Simulation summary

- TiTaCr$_{2}$C$_{2}$ (P4mm): DFT (PBE) mean density of states in a window of roughly ±0.2 eV centred on E$_{F}$ 0.413 states/eV per atom